Computed values

Compound & Case & Functional & Remark & Result \\
\hline
splitting of surface-bound CH2NH2 into surface-bound CH2 and NH2 on the Si-terminated (210) face of HfSi (b shortest, a longest) & - & r2SCAN+rVV10//rev-vdW-DF2 & the same calculation in rev-vdW-DF2 missed its lab check & energy barrier for the surface reaction from the adsorbed initial state 1.07 eV \\
aqueous-phase [TaO(OH)4(H2O)]− & distorted octahedron, spin multiplicity 1 & B3LYP-D4/C-PCM with no outer waters & - & Ta–O_oxo distance 1.787 Å; shortest Ta–O(hydroxide) distance 1.994 Å; maximum Ta–O bond length to a hydroxide ligand 2.035 Å; distance between tantalum and the coordinated water oxygen 2.523 Å \\
Si(CF3)F⁻ + F dissociation channel of electron attachment to an isolated Si(CF3)F2 molecule & - & B2GP-PLYP-D3(BJ)//ωB97X-D3(BJ) & not checked against measurements & reaction threshold energy from thermochemistry at 0 K 3.65 eV \\
hydroxylated monoclinic ZrO2(-111) surface (4.5 bridging OH/nm²) & surface Zr atom (bonded to 6 O, and to O of the adsorbate; 1.3 Å below the adsorbate-free surface's top heavy atom) beside the adsorbed product of the step O-Zr(C5H5)(NMe2)2* + H2O → O-Zr(C5H5)(NMe2)(OH)* + HNMe2 (earlier: ZrCp(NMe2)3 binds at O-H and loses NMe2 as HNMe2), at a coverage of 0.75/nm² & PBEsol ΔSCF on r2SCAN+rVV10 geometries & its lab check passed, but had no case like this; its calibration, in a metal, may not carry over; the product may have lower forms; less sure for a transition metal in a compound & Zr 3d5/2 core-level binding energy (CLBE, from the surface's pre-adsorption vacuum level, aligned to one measured peak) 186.05 eV \\
non-crystalline InGaZnO4 & O atom (of a hydroxyl; neighbours Zn at 2.07 Å (which has 5 O), Zn at 2.09 Å (5 O), In at 2.26 Å (7 O); H at 0.988 Å; 0.99 Å from the defect) at interstitial H (charge +1; as a hydroxyl; nearest metals Zn at 2.2 Å, Zn at 2.4 Å, Zn at 2.7 Å, In at 2.7 Å and In at 2.9 Å), 1 eV broadening applied, energy calibrant: measured ZnO peak & r2SCAN with half a core hole & such values missed their lab check; a learned potential made the glass & E_onset (O K-edge, σ = 0.25 Mb) 533.97 eV; center of mass of the O K-edge XAS spectrum between 528 and 548 eV 540.48 eV; photon energy at the only peak of the oxygen K-edge X-ray absorption spectrum 539.8 eV \\
the first transition state in the aqueous cleavage of the Si-C bond of Si(OH)3-C≡CH (a cluster model of a low-k film, as made or after a plasma) by water & 3 further explicit waters, in pure water, associative path; at this point: Si-O forms and 2 H transfers & B3LYP-D4/C-PCM & - & Si–C_LG distance (LG: leaving group) 1.872 Å; imaginary frequency (absolute value) 660 cm^-1; length of the partially formed Si-O bond 1.818 Å; forming bond–leaving group bond angle 87 ° \\
loss of one H atom from adsorbed CNH2 to the Ru(10-15) surface, leaving CNH* and H* & - & RPBE//rev-vdW-DF2 & - & energy barrier for the surface reaction from the adsorbed initial state 0.89 eV \\
MoOCl4 adsorbate on the clean (111) surface of rhodium & adsorbed without dissociation, 1.01/nm² & r2SCAN+rVV10 & at best metastable, as a reacted form is lower in r2SCAN+rVV10 & surface distortion energy 0.18 eV; adsorbate deformation energy 0.99 eV; interaction energy of adsorbate and substrate frozen in their adsorbed geometries -4.94 eV; nonlocal dispersion contribution to the adsorption energy -0.90 eV; ΔZPE of adsorption -0.01 eV; maximum harmonic frequency of the adsorbate 978 cm^-1 \\
trimethyl(pyrrolidino)silane adsorbed on bare W(110) & adsorbed without dissociation, 0.88/nm² & r2SCAN+rVV10 & - & shortest N-W bond length between adsorbate and surface 2.48 Å; largest-magnitude change in Si-N bond length on adsorption (signed) 0.098 Å; largest-magnitude change in C-N bond length on adsorption (signed) 0.048 Å; largest change in C-C bond length on adsorption -0.014 Å \\
gaseous SiMe3(OiPr) & name: isopropoxytrimethylsilane & B2GP-PLYP-D3(BJ)//ωB97X-D3(BJ) & not checked against measurements & vertical IP 9.68 eV; adiabatic ionization energy 9.04 eV \\
gaseous Ti(NH2)2⁻ & doublet, anion of: diamidotitanium & PBE0-D3(BJ)//ωB97X-D3(BJ) & - & relative electronic energy of the quartet state (doublet = 0) 0.33 eV \\
clean Si(001)-(2×1) surface with one C substituted just below the reaction site & reaction GeH4(g) → GeH3* + H* (dissociative adsorption) at the two atoms of one dimer (bare Si and bare Si), 2.36 nm² surface cell & RPBE//r2SCAN+rVV10 & r2SCAN+rVV10 missed its lab check on barriers; a barrierless path may exist & activation energy from the adsorbed state 0.18 eV; transition state energy with respect to the isolated reactants 0.29 eV; ΔE‡_rev 2.25 eV; overall activation energy, largest rise from any state to a later one 0.29 eV \\